Computed values

HSE predicts that Ru3Ta2Hf (#123) has a theoretical band gap of 0.00 eV.
HSE predicts that ScHfSbO6 (P312) has a theoretical band gap of 4.84 eV.
HISS predicts that Zn3La2Ca (#123) has a theoretical band gap of 0.00 eV.
When Al0.25Ga0.75N (alloy, amorphous) is measured, the optical gap is 4.1 eV (film, from transmission cutoff near 300 nm, UV-visible transmission). B1WC gives AlGa3N4 (#121) a theoretical band gap of 3.51 eV.
HSE predicts that Ca8BaAsP5 (#1) has a theoretical band gap of 2.11 eV.
TASK predicts that silver metaborate (#12) has a theoretical band gap of 2.78 eV.
HSE gives Ba2SeH2 (I4/mmm) (+0.5% biaxial strain in the (100) plane) a theoretical band gap of 2.92 eV.
HISS predicts that HgZnCa2As2 (#8) has a theoretical band gap of 1.14 eV.
evGW@r2SCAN predicts that ZnMg3O4 (#65) (-2% isotropic strain within the (001) plane) has a theoretical band gap of 7.22 eV.
rMS-RPBEl gives HfSn2SiO8 (#65) (keeping the Sn2GeSiO8 lattice) a theoretical band gap of 3.44 eV.
HSE predicts that TlLiRb2I4 (#10) has a theoretical band gap of 3.89 eV.
HSE gives Ag2ZrF6 (P-31m) a theoretical band gap of 4.55 eV.
AM05 gives Ti3ZrSe8 (#8) (remark: doubtful: the gap is so narrow that the bands may be crossed or inverted) a theoretical band gap of 0.03 eV.
evGW0@r2SCAN gives In2Bi2S5O (#1) a theoretical band gap of 2.05 eV.
HSE predicts that PdRbCsH4 (#47) has a theoretical band gap of 2.91 eV.
HISS predicts that In4BSb5 (#160) has a theoretical band gap of 0.00 eV.
SCAN gives Al2GaScN4 (#111) (uniaxially strained by -4.5% along [001]) a theoretical band gap of 3.50 eV.
In the lab, SrTa2O6 (phase not stated) shows a band gap of 4.4 eV (powder). HSE gives strontium metatantalate (#55) a theoretical band gap of 4.67 eV.
DFT-LDA predicts that Au2IrCd3 (#123) has a theoretical band gap of 0.00 eV.
HSEsol gives CuLiNaPS4 (#82) a theoretical band gap of 3.14 eV.
r²SCAN gives Ba2TiMnO6 (Fm-3m) (remark: not the ground state) a theoretical band gap of 1.47 eV.
HSE predicts that Ru7Pt (Fmm2) has a theoretical band gap of 0.00 eV.
HSE gives GaAl2P2As (Imm2) a theoretical band gap of 2.14 eV.
GGA-PBEsol predicts that HgAg2SiSeTe3 (#8) (remark: doubtful: the gap is so narrow that the bands may be crossed or inverted) has a theoretical band gap of 0.11 eV.